DFT results

In2GaPAs2 [#8], -2% biaxial strain parallel to (001)
functional: DFT (PBEsol)
lowest zone-center optical phonon frequency (negative if imaginary): 52.86 cm⁻¹

MgSn2O3 [#11]
functional: DFT (PBEsol)
mean bond length between the Mg site and its 4 nearest neighbours: 1.989 Å

MoN [#194]
functional: DFT-LDA
remark: doubtful: the average over energy may be far from the value at the Fermi level itself, and can even change the other way
DOS near EF (about ±0.2 eV): 0.392 states/eV per atom

ordered TiS1.5Se0.5, isolated sheet
functional: DFT (PBEsol)
remark: doubtful
WF: 5.79 eV

Tl3RuF6 [Fm-3m]
functional: DFT (PBE)
net magnetization: 0.10 μB/atom

PtSeTe, isolated sheet
functional: PBE+D3(BJ)
unit-cell parameter a: 3.907 Å
average nearest-neighbour interatomic distance: 2.608 Å
thickness between the outermost atoms: 12.76 Å
shortest Pt nearest-neighbour distance: 2.587 Å
longest Pt–neighbour distance in the first coordination sphere: 2.648 Å

ordered Cd0.5Mg0.5S0.5Se0.5 [#156]
functional: RPBE+U
lowest zone-center optical phonon frequency (negative if imaginary): 59.81 cm⁻¹

VSe2, isolated sheet, under an in-plane biaxial strain of +0.8%
functional: HSE06 hybrid DFT
remark: not the ground state; doubtful: this k-mesh is coarse for a metal
WF: 4.76 eV

ordered GeHf0.5Ti0.5O3 [#225]
functional: AM05
remark: doubtful
mh* (harmonic average over directions): 1.542 m0

NiSi2 [Fm-3m], -1.5% biaxial strain in the (001) plane
functional: DFT (PBE)
remark: without LO-TO splitting
highest Γ-point phonon frequency: 330 cm⁻¹

CaMg2Sb2 [#164], -1.2% biaxial strain parallel to (10-10)
functional: DFT (PBEsol)
theoretical bandgap energy: 0.56 eV

Al2ScN3 [#156], under uniaxial strain of +4.5% in the [1-100] direction
functional: DFT (PBEsol)
theoretical minimum direct band gap: 3.117 eV

HfTaC2 [#10], P2/m atomic arrangement
functional: r2SCAN meta-GGA
volume per atom: 11.7 Å³/atom

PbZnSSe [#187]
functional: rev-vdW-DF2
calculated density: 5.158 g/cm³
average nearest-neighbour interatomic distance: 2.522 Å
unit-cell parameter a: 4.663 Å
unit-cell edge length c: 13.12 Å
mean bond length between the Zn site and its 4 nearest neighbours: 2.613 Å

HfW3C2 [P63/mmc]
functional: PET-OMAD-S (machine-learned potential)
remark: without LO-TO splitting
highest Γ-point phonon frequency: 674 cm⁻¹

VTaC2 [#166]
functional: rSCAN
volume per atom: 10.1 Å³/atom

CuBiTeCl2 [#63]
functional: r2SCAN+D3(BJ)
enthalpy of formation: -0.60 eV atom⁻¹

Cd2SSe [P-4m2], -3.6% biaxial strain in the (001) plane, other dimensions held
functional: Stillinger-Weber (force field)
E_strained − E_unstrained: 30.14 meV atom⁻¹
average in-plane stress (tensile positive): -5.423 GPa

CdI2-type MgI2, -2% biaxial strain parallel to (0001)
functional: PBE+D3(BJ)
εzz (z normal to the (0001) plane): 1.111 %

ZrNbN2 [P-6m2], +0.5% biaxial strain in the (0001) plane
functional: DFT (PBEsol)
lowest zone-center optical phonon frequency (negative if imaginary): 161.1 cm⁻¹

Mg5ZnS6 [#12], under uniaxial strain of -2% in the [100] direction
functional: DFT (PBEsol)
theoretical bandgap energy: 1.73 eV

FeCl3 [#221], 4 GPa
functional: DFT (PBE)
max. atomic spin moment ms: 3.527 μ_B
experiment: FeCl3 (rhombohedral) at ambient pressure: ordered moment 4.3 μB (for Fe, neutron diffraction)

Ti2W2Cu [#8], under uniaxial strain of +1% in the [010] direction
functional: EAM (force field)
remark: doubtful: it relaxed to a cell whose proportions differ from the given one's by over 8%
volume per atom: 16.0 Å³/atom

Ag2ClF [#123]
functional: DFT (PBE)
calculated density: 5.937 g/cm³
average nearest-neighbour interatomic distance: 2.563 Å
unit-cell parameter a: 3.840 Å
unit-cell edge length c: 5.126 Å
mean bond length between the Ag site and its 6 nearest neighbours: 2.664 Å